Computed values

We ran PBEsol on HSE06 geometries on the N-Fe pair (N_i–Fe_Ga) in hexagonal GaN (charge +2, spin 2, about C1 symmetry) (remark: may be spin-contaminated) and found that its net spin on all the Fe atoms is 3.25 electrons, its net spin on all the Ga atoms is 0.12 electrons and its net spin on all the N atoms is 0.63 electrons.